Calculated properties

GeNbNi (space group Pnma); HSE06; calculated E<sub>g</sub>: 0.00 eV
PrNb2Ir2 (space group I4/mmm); r2SCAN; volume: 21.0 Å3/atom
Ti6Ni16Si7 (space group Fm-3m); a learned potential, on slabs that it relaxed and DFT didn't; weighted surface energy ⟨γ⟩ from the Wulff construction (slabs optimised with an ML potential, not with DFT): 2.657 J/m2; Wulff area fraction of the main facet family from slabs relaxed with a machine-learning potential but not with DFT: 43 %; flatness of the equilibrium crystal shape from slabs relaxed with a machine-learning potential rather than DFT: 1; elongation of the Wulff polyhedron based on surface slabs relaxed by a machine-learned force field instead of DFT: 1; Wulff shape sphericity (MLIP-relaxed slabs, no DFT relaxation): 0.98
(21-31) O<sub>6</sub>Sc<sub>3</sub>Ti surface (space group R-3); r2SCAN+rVV10 (remark: may be polar); E<sub>surf</sub>: 1.55 J/m2
Ti3Al7 (space group C2/m); r2SCAN; modulus of rigidity (G): 87 GPa; modulus of elasticity: 210 GPa
(110) zinc-blende aluminum arsenide surface; HSE06, as a correction to r2SCAN+rVV10; HSE06 ionization potential: 5.78 eV; EA (HSE06): 3.71 eV; vs measured: AlAs (F-43m): ionisation energy 6 eV, electron affinity 3.5 eV (300 K)
(110) ordered W<sub>0.5</sub>Mo<sub>0.5</sub> surface (space group Fd-3m); r2SCAN; r²SCAN ΔE<sub>ads</sub>(H): -0.83 eV; r²SCAN adsorption energy of OH: -1.49 eV; difference in adsorption energy (H minus OH) at the r2SCAN level: 0.66 eV
stannite silver zinc tin sulfide; r2SCAN+rVV10; density: 4.86 g/cc; formation energy ΔE<sub>cp</sub> relative to the most competing phases: 27 meV per atom; cohesive energy per atom: 3.42 eV per atom; vs measured: Ag2ZnSnS4 (pirquitasite, I-4): density 4.822 g/cm³ (calculated from X-ray cell, X-ray diffraction)
(11-20) Mo<sub>4</sub>Ta<sub>3</sub>Ti<sub>2</sub> surface (space group P-3m1); r2SCAN; r²SCAN ΔE<sub>ads</sub>(O): -2.838 eV
BaZn<sub>2</sub> (space group Imma); r2SCAN+rVV10; bulk modulus B: 34 GPa
Bi<sub>4</sub>STe<sub>2</sub> (space group R-3m); r2SCAN+D4; Wulff shape elongation: 1; Wulff shape flatness: 2.77; percentage of total facet area from the dominant form in the equilibrium morphology: 54 %; Wulff-averaged surface energy: 0.31 J/m2; formation energy E<sub>f</sub> of 5 nm NPs: -0.134 eV per atom
AgGaO<sub>4</sub>Zn<sub>2</sub> (space group Pmn2<sub>1</sub>); HSE06; calculated minimum direct band gap: 2.04 eV
IrPTe (space group Pbca); HSE06; calculated minimum direct band gap: 1.59 eV; calculated band gap including spin-orbit coupling: 1.53 eV
ScGeTe4 (space group Cmc21); r2SCAN+rVV10; modulus of rigidity (G): 15 GPa; modulus of elasticity: 38 GPa
Ca<sub>4</sub>Ir<sub>6</sub>O<sub>19</sub> (space group I23); r2SCAN; volume: 12.9 Å3/atom
Ag<sub>4</sub>F<sub>5</sub>Na (space group I4/m); r2SCAN+rVV10; volume: 13.4 Å3/atom